DFT results

compound, method, remark, density [g cm⁻³]
melt-quenched amorphous Ge₀.₄₅Sb₀.₁₁Te₀.₁₅Se₀.₂₉, r²SCAN+rVV10, a learned potential made the glass, 5.22
melt-quenched amorphous Hf₀.₆₁Ta₀.₃₉O₂.₁₉₅, r²SCAN+rVV10, a learned potential made the glass, 8.85